Calculated properties

* Ru(0001), with a quarter layer of O in hcp hollows (2×2), recoil ejection of Ru from the surface, kick along the outward normal to the Ru atom, which has 10 Ru-Ru and 1 Ru-O bonds to the surface and lies 1.14 Å below the highest atom, 1.01 nm² cell at 0 K: r²SCAN ⟨d(Ru-Ru)⟩ to the surface before the kick 2.77 Å, initial length of the Ru–O bond to the surface 2.01 Å, Bader effective charge of the struck ruthenium atom before momentum transfer 0.22 e, avg. Bader charge (bonded O neighbors, pre-kick) -0.87 e, avg. Bader charge (bonded Ru neighbors, pre-kick) 0.11 e